Calculated properties

Ca5Y3S8 (R-3m), V_Y⁰, 32-atom supercell / HSE06 / electronic density of states near the Fermi level (within about 0.4 eV) 0.180 states/eV per atom
(100) AlB2As3 surface (I-4m2), 7.1 Å slab / r2SCAN / E_vac − E_F 4.8 eV
(001) PbTe2 surface (Pa-3), 15.3 Å slab / r2SCAN / γ_surf 0.2 J m⁻²
VPt4Pd2 (C2/m) / SevenNet-0 (machine-learned potential) / lowest zone-center optical phonon frequency (negative if imaginary) 61.61 cm-1
Ti3PdAl2, thin (100)-oriented layer, thickness ≈ 10 Å, indexed as {110} in the underlying tetragonal cell, Ga substituted for the outermost Al / PBEsol+DMFT / largest screened d-shell local moment in the paramagnetic phase 0.621 Bohr magnetons / largest instantaneous d-shell magnetic moment 1.753 Bohr magnetons / m*/m_band 1.470
Cu2HgGeS2Se2 (Fmm2), In substituting for Hg, 1 in 4 / r2SCAN / substitution energy E_sub -0.2 eV
TaRu3, (0001) film, about 9 Å thick, with Rh for the outermost Ru / LDA / electronic density of states near the Fermi level (within about 0.2 eV) 1.037 states/eV per atom
MgCd2HgSe4 (Pmm2) / DD-r2SCANH / theoretical maximum gap around the Fermi energy 1.444 eV / theoretical gap between the highest occupied and lowest unoccupied levels 1.444 eV